crystal; symmetry; case; functional; remark; result
TiSn2S4Se2; P-3m1, no. 164; neutral titanium vacancy (V(Ti)), supercell of 36 atoms; PBE+D3(BJ); -; "mean radial displacement of the defect's first coordination shell (positive outward) 0.041 angstrom; displacement d_max of the most displaced host atom 0.122 angstrom"
TiSi; Cmmm, no. 65; (100) surface plane, 3.6 Å thick film; LDA; doubtful: it includes the strain energy of another functional's geometry; γ_surf 2.07 J m-2
ZrSn2S5Se; P3m1, no. 156; -; HSE06@PBE; -; "computed max. energy gap near E_F 1.423 eV; computed energy separation between the highest filled and lowest empty states 1.423 eV"
Ti4Al2CN; P-3m1, no. 164; (10-10) surface plane, 7.8 Å thick film; GGA-PBEsol; -; vacuum work function 3.93 eV
MgZn3O4; P3m1, no. 156; neutral interstitial magnesium (Mg(i)), supercell of 32 atoms; r²SCAN; doubtful: the cell, or its vacuum, may be too small for this result; displacement d_max of the most displaced host atom 1.601 angstrom
WTeO6; R-3, no. 148; molybdenum dopant on a tungsten site (Mo(W)), ε_biaxial = +1%, strain plane (0001) in the ordered-cell basis, doping level 1/4; r²SCAN+rVV10; doubtful: it includes the strain energy of another functional's geometry; substitutional energy 1.06 eV
C11b MoGe2; -; (001) surface plane, 8.2 Å thick film; GGA-PBE; -; vacuum work function 4.54 eV
CoB; Pnma; (010) surface, 7.6 Å film; WC; doubtful; D(E) averaged from about 0.2 eV below to about 0.2 eV above E_F 0.301 states/eV per atom
CoCu; P-6m2, no. 187; (11-20) surface plane, 7.5 Å thick film; GGA-PBE; -; "average nearest-neighbor distance 2.396 angstrom; slab thickness d between the centres of the outermost atoms 6.222 angstrom; minimum atomic pair distance r_min 2.328 angstrom"
CoAgAl; I4mm, no. 107; -; MACE-MPA-0 (machine-learned potential); -; enthalpy of formation -0.08 eV per atom
AgCuAl2O4; P-6m2, no. 187; (11-20) surface plane, 5.8 Å thick film; GGA-PBE; -; valence band maximum below the vacuum level 4.77 eV
In4ScAlN6; P3m1, no. 156; -; GGA-PBEsol; -; average volume per atom 14.4 Å³ per atom
Ga2Al2GeO8; C2/m, no. 12; neutral gallium vacancy (V(Ga)), 26 atoms per supercell, pure elements as reference; r²SCAN+D3(BJ)-ATM; doubtful: it includes the strain energy of another functional's geometry; formation energy 9.89 eV
MnFeTe2; P-3m1, no. 164; -; GGA-PBEsol; -; enthalpy of formation -0.04 eV per atom
Al3S4; Fd-3m, no. 227; neutral sulfur vacancy (V(S)), supercell of 56 atoms; revPBE+D3(BJ); -; D(E) averaged from about 0.4 eV below to about 0.4 eV above E_F 0.194 states/eV per atom
CdZnS2; P3m1; (11-20) surface, 7.9 Å film; GGA-PBEsol; -; γ_surf 0.37 J m-2
alpha-LiAlO2; R-3m, no. 166; cadmium dopant on an aluminum site (Cd(Al)), 7.69% cadmium-substituted, +1% equibiaxial strain in (0001) ∥ cubic {111}; GGA-PBEsol; -; "net μ_spin per cell 1 Bohr magnetons; maximum atom-resolved spin moment 0.129 Bohr magnetons"
Au6Cu; R-3m, no. 166; (11-20) surface plane, 7.3 Å thick film; GGA-PBE; -; "average nearest-neighbor distance 2.750 angstrom; slab thickness d between the centres of the outermost atoms 5.725 angstrom; minimum atomic pair distance r_min 2.542 angstrom"
Ge2SSe; Pmc2_1, no. 26; sheet, 4-layer slab; LDA; doubtful; CBM depth below vacuum 3.78 eV
Ca2N; R-3m, no. 166; -; MACE-MPA-0 (machine-learned potential); -; enthalpy of formation -0.79 eV per atom
Zn2SSe; Pmc2_1, no. 26; (010) surface plane, 13.7 Å thick film; GGA-PBE; -; γ_surf 0.30 J m-2
Y2HfSiO7; Cm, no. 8; (010) surface plane, 9.2 Å thick film; GGA-PBE; -; valence band maximum below the vacuum level 5.68 eV
Ga5Al2Sb7; Imm2, no. 44; neutral aluminum vacancy (V(Al)), supercell of 28 atoms; HSE; -; computed energy separation between the highest filled and lowest empty states 0.000 eV
Ti2Ag; I4/mmm, no. 139; (001) surface plane, 18.1 Å thick film; GGA-PBE; -; D(E) averaged from about 0.2 eV below to about 0.2 eV above E_F 1.333 states/eV per atom